Computed values

1. SiCl₃ + CH₃Cl abstraction channel of the gas-phase SiCl₄ + CH₃ reaction: PW6B95-D3(BJ)//ωB97X-D3(BJ) ΔH_rxn at 298 K 95.3 kJ mol⁻¹